| crystal | space group | system | theory | remark | lowest eigenvalue of the elastic dipole tensor in charge state 0 (positive for lattice expansion) [eV] | intermediate eigenvalue of the elastic dipole tensor in charge state 0 (positive for lattice expansion) [eV] | maximum eigenvalue of the elastic dipole tensor P_ij for q = 0 (positive = expansive) [eV] |
|---|---|---|---|---|---|---|---|
| α-quartz germania | #152 | F_O-F_O, in its lowest form at each charge | DD-r2SCAN | not checked against measurements | -3.7 | 3.2 | 3.9 |